We ran r²SCAN+rVV10 on lanthanum copper oxyselenide (102) [P4/nmm]/tetraindium triselenide (010) [Pnnm] and found that its work of separation W_sep is 0.51 J/m², its minimum distance across the interface d_min is 2.99 Å and its interface dipole potential is -0.71 eV.

When iridium monosilicide (101) [Pnma]/gallium antimonide (110) [F-43m] is calculated with r²SCAN+rVV10 (remark: this method failed a lab check: work of separation), the work of separation W_sep is 1.58 J/m².